Computed values

SevenNet-0 (machine-learned potential) run on Ca1 F1 Se2 Y1 [P4/nmm], neutral F vacancy, 30-atom cell, μi = μi(pure element) finished: defect formation energy = 4.3 eV
r2SCAN+SOC run on Cu8 Sc1 Sn3 [P3m1], neutral Cu-on-Sn antisite (next to 12 Cu, 1 Sc and 3 Sn), 36-atom cell, μi = μi(pure element) (remark: doubtful: it includes the strain energy of another functional's geometry) finished: defect formation energy = -0.5 eV